Computed values

Formula & Theory & Total-energy difference E − E_C2221 [meV atom⁻¹] \\
\hline
β-quartz SiO2 & Tersoff (force field) & -11.06 \\